Fm-3m SrO(100) on R3m GeTe(11-20) by r2SCAN+rVV10 with HSE06 band edges (remark: this method missed its lab check) → hole barrier from SrO into GeTe -0.70 eV